Simulation summary

DFT-r2SCAN gives Au3PtPd6 (Pbam) a plasma frequency of 4.70 eV, a square root of the mean-square Fermi velocity of 3.72 ×10⁵ m/s, a resistivity–mean free path product (ρλ) of 10.4 ×10⁻¹⁶ Ω m², a lowest plasma frequency ω_p of 3.68 eV, a maximum plasma frequency of 5.57 eV and a ρ × λ (best axis) of 7.18 ×10⁻¹⁶ Ω m².

DFT-r2SCAN predicts that Cu2PtSc (Pmmn) has a plasma frequency of 4.65 eV, a square root of the mean-square Fermi velocity of 5.49 ×10⁵ m/s, a resistivity–mean free path product (ρλ) of 13.3 ×10⁻¹⁶ Ω m², a lowest plasma frequency ω_p of 4.02 eV, a maximum plasma frequency of 5.01 eV and a ρ × λ (best axis) of 11.4 ×10⁻¹⁶ Ω m².

DFT-r2SCAN predicts that PbMgEu (Pnma) has a plasma frequency of 1.39 eV, a square root of the mean-square Fermi velocity of 2.88 ×10⁵ m/s, a resistivity–mean free path product (ρλ) of 77.6 ×10⁻¹⁶ Ω m², a lowest plasma frequency ω_p of 1.19 eV, a maximum plasma frequency of 1.52 eV and a ρ × λ (best axis) of 66.3 ×10⁻¹⁶ Ω m².

DFT-r2SCAN gives TlYLi2 (Fm-3m) a plasma frequency of 1.87 eV, a square root of the mean-square Fermi velocity of 3.52 ×10⁵ m/s and a resistivity–mean free path product (ρλ) of 54.6 ×10⁻¹⁶ Ω m².

DFT-r2SCAN predicts that Al12Pt7Y2 (P-6) has a plasma frequency of 3.43 eV, a square root of the mean-square Fermi velocity of 6.21 ×10⁵ m/s, a resistivity–mean free path product (ρλ) of 27.1 ×10⁻¹⁶ Ω m², a lowest plasma frequency ω_p of 2.04 eV, a maximum plasma frequency of 5.20 eV and a ρ × λ (best axis) of 12.4 ×10⁻¹⁶ Ω m².

DFT-r2SCAN gives Sr3Zn3Al8 (Immm) a plasma frequency of 3.94 eV, a square root of the mean-square Fermi velocity of 5.93 ×10⁵ m/s, a resistivity–mean free path product (ρλ) of 19.9 ×10⁻¹⁶ Ω m², a lowest plasma frequency ω_p of 3.59 eV, a maximum plasma frequency of 4.27 eV and a ρ × λ (best axis) of 17.1 ×10⁻¹⁶ Ω m².

DFT-r2SCAN predicts that Ga5In2 (C2/m) has a plasma frequency of 7.32 eV, a square root of the mean-square Fermi velocity of 11.0 ×10⁵ m/s, a resistivity–mean free path product (ρλ) of 10.6 ×10⁻¹⁶ Ω m², a lowest plasma frequency ω_p of 6.35 eV, a maximum plasma frequency of 8.07 eV and a ρ × λ (best axis) of 8.92 ×10⁻¹⁶ Ω m².

DFT-r2SCAN predicts that PtCa2Ge2 (P4/mbm) has a plasma frequency of 3.21 eV, a square root of the mean-square Fermi velocity of 6.19 ×10⁵ m/s, a resistivity–mean free path product (ρλ) of 30.7 ×10⁻¹⁶ Ω m², a lowest plasma frequency ω_p of 2.09 eV, a maximum plasma frequency of 3.65 eV and a ρ × λ (best axis) of 24.8 ×10⁻¹⁶ Ω m².

DFT-r2SCAN gives GaSc2YO (P4/mmm) a plasma frequency of 3.79 eV, a square root of the mean-square Fermi velocity of 3.83 ×10⁵ m/s, a resistivity–mean free path product (ρλ) of 13.3 ×10⁻¹⁶ Ω m², a lowest plasma frequency ω_p of 3.73 eV, a maximum plasma frequency of 3.88 eV and a ρ × λ (best axis) of 13.2 ×10⁻¹⁶ Ω m².

DFT-r2SCAN gives MnCrSb2 (P-3m1) a plasma frequency of 4.45 eV, a square root of the mean-square Fermi velocity of 6.69 ×10⁵ m/s, a resistivity–mean free path product (ρλ) of 18.0 ×10⁻¹⁶ Ω m², a lowest plasma frequency ω_p of 4.32 eV, a maximum plasma frequency of 4.51 eV and a ρ × λ (best axis) of 17.6 ×10⁻¹⁶ Ω m².

DFT-r2SCAN predicts that CoWP (Pnma) has a plasma frequency of 2.61 eV, a square root of the mean-square Fermi velocity of 2.94 ×10⁵ m/s, a resistivity–mean free path product (ρλ) of 22.1 ×10⁻¹⁶ Ω m², a lowest plasma frequency ω_p of 1.81 eV, a maximum plasma frequency of 3.11 eV and a ρ × λ (best axis) of 14.8 ×10⁻¹⁶ Ω m².

DFT-r2SCAN gives AlGa5Ca6 (Cmmm) a plasma frequency of 5.90 eV, a square root of the mean-square Fermi velocity of 8.71 ×10⁵ m/s, a resistivity–mean free path product (ρλ) of 12.7 ×10⁻¹⁶ Ω m², a lowest plasma frequency ω_p of 5.67 eV, a maximum plasma frequency of 6.08 eV and a ρ × λ (best axis) of 12.0 ×10⁻¹⁶ Ω m².

DFT-r2SCAN predicts that GaZn3 (P21/m) has a plasma frequency of 8.93 eV, a square root of the mean-square Fermi velocity of 14.2 ×10⁵ m/s, a resistivity–mean free path product (ρλ) of 9.37 ×10⁻¹⁶ Ω m², a lowest plasma frequency ω_p of 6.38 eV, a maximum plasma frequency of 9.99 eV and a ρ × λ (best axis) of 7.65 ×10⁻¹⁶ Ω m².

DFT-r2SCAN predicts that Ga3PtBa4 (Pmm2) has a plasma frequency of 2.38 eV, a square root of the mean-square Fermi velocity of 2.72 ×10⁵ m/s, a resistivity–mean free path product (ρλ) of 25.7 ×10⁻¹⁶ Ω m², a lowest plasma frequency ω_p of 1.57 eV, a maximum plasma frequency of 3.02 eV and a ρ × λ (best axis) of 17.6 ×10⁻¹⁶ Ω m².

DFT-r2SCAN gives TaHfBa2S6 (R-3m) a plasma frequency of 0.37 eV, a square root of the mean-square Fermi velocity of 1.49 ×10⁵ m/s, a resistivity–mean free path product (ρλ) of 592 ×10⁻¹⁶ Ω m², a lowest plasma frequency ω_p of 0.31 eV, a maximum plasma frequency of 0.40 eV and a ρ × λ (best axis) of 504 ×10⁻¹⁶ Ω m².

DFT-r2SCAN predicts that Ba2Au5Ga3 (P-4m2) has a plasma frequency of 4.06 eV, a square root of the mean-square Fermi velocity of 6.84 ×10⁵ m/s, a resistivity–mean free path product (ρλ) of 21.6 ×10⁻¹⁶ Ω m², a lowest plasma frequency ω_p of 2.51 eV, a maximum plasma frequency of 4.64 eV and a ρ × λ (best axis) of 16.8 ×10⁻¹⁶ Ω m².

DFT-r2SCAN gives NiScC (P42/mmc) a plasma frequency of 3.68 eV, a square root of the mean-square Fermi velocity of 4.03 ×10⁵ m/s, a resistivity–mean free path product (ρλ) of 15.6 ×10⁻¹⁶ Ω m², a lowest plasma frequency ω_p of 0.84 eV, a maximum plasma frequency of 4.47 eV and a ρ × λ (best axis) of 10.7 ×10⁻¹⁶ Ω m².

DFT-r2SCAN predicts that Cr3N2 (I4/mmm) has a plasma frequency of 2.13 eV, a square root of the mean-square Fermi velocity of 4.23 ×10⁵ m/s, a resistivity–mean free path product (ρλ) of 49.1 ×10⁻¹⁶ Ω m², a lowest plasma frequency ω_p of 1.21 eV, a maximum plasma frequency of 2.47 eV and a ρ × λ (best axis) of 37.0 ×10⁻¹⁶ Ω m².

DFT-r2SCAN gives Pd5Ag7 (C2/m) a plasma frequency of 5.70 eV, a square root of the mean-square Fermi velocity of 8.34 ×10⁵ m/s, a resistivity–mean free path product (ρλ) of 12.9 ×10⁻¹⁶ Ω m², a lowest plasma frequency ω_p of 5.15 eV, a maximum plasma frequency of 6.36 eV and a ρ × λ (best axis) of 9.70 ×10⁻¹⁶ Ω m².

DFT-r2SCAN gives Rh2TaY (P4/mmm) a plasma frequency of 4.18 eV, a square root of the mean-square Fermi velocity of 3.98 ×10⁵ m/s, a resistivity–mean free path product (ρλ) of 12.8 ×10⁻¹⁶ Ω m², a lowest plasma frequency ω_p of 2.57 eV, a maximum plasma frequency of 4.79 eV and a ρ × λ (best axis) of 10.1 ×10⁻¹⁶ Ω m².

DFT-r2SCAN gives BaMg6 (Pnma) a plasma frequency of 2.50 eV, a square root of the mean-square Fermi velocity of 3.95 ×10⁵ m/s, a resistivity–mean free path product (ρλ) of 34.3 ×10⁻¹⁶ Ω m², a lowest plasma frequency ω_p of 2.21 eV, a maximum plasma frequency of 2.81 eV and a ρ × λ (best axis) of 27.9 ×10⁻¹⁶ Ω m².

DFT-r2SCAN predicts that Al3AuSr3Ge2 (P-62m) has a plasma frequency of 2.34 eV, a square root of the mean-square Fermi velocity of 5.35 ×10⁵ m/s, a resistivity–mean free path product (ρλ) of 49.3 ×10⁻¹⁶ Ω m², a lowest plasma frequency ω_p of 2.26 eV, a maximum plasma frequency of 2.50 eV and a ρ × λ (best axis) of 41.5 ×10⁻¹⁶ Ω m².

DFT-r2SCAN gives SnAlAu4Mg2 (R-3m) a plasma frequency of 6.53 eV, a square root of the mean-square Fermi velocity of 10.6 ×10⁵ m/s, a resistivity–mean free path product (ρλ) of 12.6 ×10⁻¹⁶ Ω m², a lowest plasma frequency ω_p of 6.44 eV, a maximum plasma frequency of 6.57 eV and a ρ × λ (best axis) of 12.5 ×10⁻¹⁶ Ω m².

DFT-r2SCAN gives NbTa4Ge3 (I4/mcm) a plasma frequency of 2.49 eV, a square root of the mean-square Fermi velocity of 3.04 ×10⁵ m/s, a resistivity–mean free path product (ρλ) of 26.8 ×10⁻¹⁶ Ω m², a lowest plasma frequency ω_p of 2.23 eV, a maximum plasma frequency of 2.95 eV and a ρ × λ (best axis) of 21.7 ×10⁻¹⁶ Ω m².